Formula & Space group & System & Theory & Remark & Result \\
\hline
dehydrated amorphous SiO$_{2}$ surface exposing strained silicon atoms and bearing 1.4 free OH groups per square nanometer & - & surface O atom (bonded to Si, and to Si of the adsorbate; 0.8 Å below the adsorbate-free surface's top heavy atom) beside reacted Si2Cl6 (split into Cl5Si2 (on O) and Cl (on Si)), coverage 0.69 per nm² & PBEsol ΔSCF on r²SCAN+rVV10 geometries & its lab check passed, but had no case like this; one small patch, and a learned potential made the glass; the surface is metastable, as it has a lower form; other products may be lower & core-level O 1s binding energy (from the vacuum level of the adsorbate-free surface, calibrated to one measured line) 538.13 eV; core-level O 1s binding-energy shift (relative to the substrate's own line) -0.04 eV \\
near-interfacial V_O in an amorphous ZrO$_{2}$/Al$_{2}$O$_{3}$ bilayer, both layers amorphous & - & 0.1 Å into the amorphous Al2O3 from interface 1, at a site bonded to 1 Al + 2 Zr & TASK & one site in one model; the glass itself may hold the carrier; the defect moves or rebonds away from this site; a lower structure may be missing; the same calculation in HSE06 missed its lab check & transition level above valence band of amorphous ZrO2 (+2/+1) 4.01 eV \\
low-density amorphous InGaZnO$_{4}$ (5.53 g/cm³) & - & In atom (bonded to 5 O; 3.22 Å from the defect) at an O vacancy holding one H (charge -1; as H on metal; the missing O was bonded to 1 Ga and 3 Zn; nearest metals Zn at 2.0 Å, Ga at 2.2 Å, Zn at 2.5 Å, Zn at 2.5 Å and Zn at 2.7 Å) & r2SCAN & not checked against measurements; a learned potential made the glass; it may ionize in a larger cell; metals trap two of the electrons, and in HSE06 such forms are almost never as stable as charge +1; without the cell's charged background, about 0.2 eV higher per unit of positive charge; with the core hole its sign may differ & initial-state In 1s binding-energy shift (relative to its element's mean in the defect-free film) 0.11 eV; initial-state In 1s binding-energy shift (relative to the same atom without the defect) 0.16 eV \\
gas-phase dissociative ionization e⁻ + ScH(OMe)2 → ScH(OMe)⁺ + OCH3 + 2 e⁻ & - & - & r²SCAN-D4//ωB97X-D3(BJ) & not checked against measurements & thermochemical threshold energy at 0 K 10.87 eV \\
chlorine-terminated silicon (100) in the 2×1 reconstruction (one Cl at each end of every dimer) & - & one impact of a neutral 25 eV Ar atom, incident along the normal, on a line that passes 1.91 Å from Si 1.2 Å below the top and 0.14 Å from Si 2.5 Å below the top, slab at 0 K, depths below the host's highest atom, negative above it & r²SCAN molecular dynamics & one trajectory, not a mean & kinetic energy of the slab (at 557.2 fs) 2.77 eV \\
unsupported (100) nanosheet comprising 6 cationic layers of antipolar Pbca-HfO$_{2}$ & - & indexed on a 10.0 × 5.2 × 5.0 Å cell, bare & r²SCAN+rVV10 & the same calculation in HSE06 missed its lab check; the k-mesh can miss a band edge & ionisation energy (from the bulk band edge, mean of both faces) 7.98 eV \\
WCl$_{6}$/(2×2)-O/Ru(0001) with a quarter monolayer of hcp-site O & - & coverage 0.99 per nm², reacted: split into WCl4 (on O and Ru) and 2 × Cl (on Ru), 2 W-Cl bonds opened & vdW-DF2 & not checked against measurements & reactive adsorption energy from the gas (negative if exothermic) -3.74 eV \\
PdSi & Pnma & jump of one host Si atom into a neighboring Si vacancy, 3.54 Å jump with fractional vector -0.5, 0, 0.36 & r2SCAN & not checked against measurements & energy barrier 1.52 eV \\